Calculated properties

Compound	Symmetry	System	Functional	Remark	Result
alpha-Al2O3	#167	defect pair of a N substitutional on O and a Si substitutional on Al, charge 0, atom: N with 1 Si at 1.72 Å and 3 Al at 1.86 to 1.96 Å, part of the defect	HSE06 ΔSCF on r2SCAN geometries	such values missed their lab check	N 1s core-level binding energy shift relative to substitutional N on the O site in charge state -1 1.24 eV
a parallel bilayer of WS2 sliding from AbA BcB to AbA CaC stacking	-	at -1% biaxial strain, sites lettered from the bottom, anions in capitals	optB86b-vdW	not checked against measurements; sensitive to the choice of valence shells	shear-type domain boundary energy (Frenkel-Kontorova) 0.986 eV/nm; line energy of a tensile domain wall in the Frenkel-Kontorova model 1.565 eV/nm; domain wall width w_tensile (FK model) 7.14 nm